Computed values

Hf₃S₃Se₅Ti, 2D form by DFT-PBEsol → IP 5.50 eV
AgTbTe₂(001) surface (P4̄2₁m), film thickness 9.4 Å by DFT-HSE06 (remark: not the ground state) → IP 5.69 eV
IrP₂(010) surface (P2₁/c), film thickness 14.5 Å by DFT-HSE06 → IP 5.23 eV
Ba₂Se₃(001) surface (P1̄), film thickness 19.5 Å by DFT (LDA) → IP 4.32 eV
NiV2O6 (Amm2), (010) surface, 5.3 Å film by PBEsol+U → IP 7.68 eV
Al₃GaN₂P₂(010) surface (Cm), film thickness 3.5 Å by DFT-HSE06 → IP 6.26 eV
CaF₄H₂(010) surface (Fddd), film thickness 12.6 Å by DFT-r2SCAN → IP 9.08 eV
O₂Zr, thin film exposing the (001) face, approximately 8 Å thick, with Se on the outermost O sites by DFT-PBEsol → IP 5.86 eV
BaF₄Mn(010) surface (Cmc2₁), film thickness 15.1 Å by DFT-PBEsol (remark: not the ground state) → IP 3.86 eV
Mo₃Se₄Te₄W (Cm), 2D form, thickness of 3 layers by DFT (LDA) (remark: doubtful) → IP 5.72 eV
BiBr₆CsGe(112̄0) surface (P312), film thickness 3.6 Å by DFT-HSE06 → IP 6.64 eV
BiCuP₂Se₆ (R3̄), 2D form, 1L by DFT (LDA) (remark: doubtful) → IP 5.98 eV